Simulation summary

Q: What does PBEsol give for rutile TiO2 (remark: doubtful)?
A: The frequency of the lowest Γ-point optical mode (negative values denote imaginary frequencies) is 83.69 cm⁻¹.

Q: What does HSE06 give for NbMoAuAl5 [Pmm2]?
A: The frequency of the lowest Γ-point optical mode (negative values denote imaginary frequencies) is 91.95 cm⁻¹.

Task: estimate the rVV10 result for CO2 [Pnma] (at 2 GPa).
Answer: frequency of the lowest Γ-point optical mode (negative values denote imaginary frequencies) 57.27 cm⁻¹

Q: What does MACE-MPA-0 (machine-learned potential) give for Ru12AlSi3 [P4/mmm]?
A: The frequency of the lowest Γ-point optical mode (negative values denote imaginary frequencies) is -77.43 cm⁻¹.

Q: What does MACE-MPA-0 (machine-learned potential) give for silver sodium zinc oxide (AgNaZn3O4) [Cm]?
A: The frequency of the lowest Γ-point optical mode (negative values denote imaginary frequencies) is 46.13 cm⁻¹.

Task: estimate the SevenNet-0+D3(BJ) (machine-learned potential) result for Ga3PAs2 [I-4m2].
Answer: frequency of the lowest Γ-point optical mode (negative values denote imaginary frequencies) 76.31 cm⁻¹

Q: What does EAM (force field) give for intermetallic Ag5Al7 [Amm2] (remark: doubtful: it relaxed to a cell whose proportions differ from the given one's by over 8%)?
A: The frequency of the lowest Γ-point optical mode (negative values denote imaginary frequencies) is 53.82 cm⁻¹.

Q: What does WC give for Li3CuCl4 [R3m]?
A: The frequency of the lowest Γ-point optical mode (negative values denote imaginary frequencies) is 23.71 cm⁻¹.

Task: estimate the MACE-MPA-0 (machine-learned potential) result for intermetallic Ca3In [Cmcm].
Answer: frequency of the lowest Γ-point optical mode (negative values denote imaginary frequencies) 50.09 cm⁻¹

Q: What does PBEsol give for calcium indium fluoride (CaInF6) [Fm-3m]?
A: The frequency of the lowest Γ-point optical mode (negative values denote imaginary frequencies) is 32.11 cm⁻¹.

Task: estimate the HSE06 result for lanthanum aluminum germanide (La3Al4Ge2) [C2/m].
Answer: frequency of the lowest Γ-point optical mode (negative values denote imaginary frequencies) 75.70 cm⁻¹

Task: estimate the HSEsol result for intermetallic Zr6RuIn2 [P-62m].
Answer: frequency of the lowest Γ-point optical mode (negative values denote imaginary frequencies) 69.95 cm⁻¹

Q: What does PET-MAD-S 1.6 (machine-learned potential) give for Lu3Bi3Al2N [Fmm2]?
A: The frequency of the lowest Γ-point optical mode (negative values denote imaginary frequencies) is -44.86 cm⁻¹.

Task: estimate the PET-OMat-S (machine-learned potential) result for Rh7Pt [Fmm2].
Answer: frequency of the lowest Γ-point optical mode (negative values denote imaginary frequencies) 108.2 cm⁻¹

Task: estimate the PET-OMat-S (machine-learned potential) result for Ni3GeTe4 [I-42m].
Answer: frequency of the lowest Γ-point optical mode (negative values denote imaginary frequencies) 52.25 cm⁻¹

Q: What does PET-OMat-S (machine-learned potential) give for intermetallic Co3CuAl3 [R3m]?
A: The frequency of the lowest Γ-point optical mode (negative values denote imaginary frequencies) is 64.52 cm⁻¹.